gaseous IrCl3(OH)⁻, triplet, anion of: trichloro(hydroxo)iridium | PBE0-D3(BJ)//ωB97X-D3(BJ) (remark: the singlet is spin-contaminated, so the true gap is probably about twice this) | ΔE(triplet → singlet) excluding zero-point energy: 0.27 eV
NH₂/NH-terminated amorphous Si₃N₄ (4.3 NH₂/nm², 4.3 NH/nm²), reaction PhCOOH → C7H5O2* + H* (PhCOOH = benzoic acid), supercell area of 1.16 nm² | ωB97M-V//r2SCAN+rVV10 (remark: not checked against measurements; its edge-sharing tetrahedra may be unusually reactive; one patch of a glass that a learned potential made; the slab has a lower form) | ΔE_rxn (separated reactants → adsorbed products): -1.37 eV
reaction SiH3* → SiH2* + H* on Si-terminated ZrSi2(021) (axes c < a < b) | r2SCAN+rVV10//rev-vdW-DF2 (remark: not checked against measurements) | reaction energy with each species adsorbed separately: -0.37 eV
amorphous SiO₂ with 4.1 OH/nm², reaction O-H* + O-ZrCl3* → (O)2ZrCl2* + HCl (later ligand exchange; following O-H* + ZrCl4 → O-ZrCl3* + HCl; the grafted Zr is bonded to one O and one OH of the surface), surface supercell of 1.45 nm² | RPBE//r2SCAN+rVV10 (remark: r2SCAN+rVV10 missed its lab check on barriers; a higher saddle may lie on the way; one patch of a glass that a learned potential made; the saddle may be that of another motion) | ΔE‡: 0.32 eV | energy barrier of the reverse surface reaction, from adsorbed products: 0.00 eV | energetic span δE, max(Ej − Ei) with state j after state i, desorption included: 0.32 eV